When Hf3ZrO8 (space group C2/c) is calculated with RPBE (remark: doubtful: it includes the strain energy of another functional's geometry), the total energy with respect to the P-4m2-ordered phase is 0.344 meV atom⁻¹. We ran PBE+D3 on a sheet of MgCdCl4 and found that its E<sub>vac</sub> − E<sub>CBM</sub> is 3.54 eV.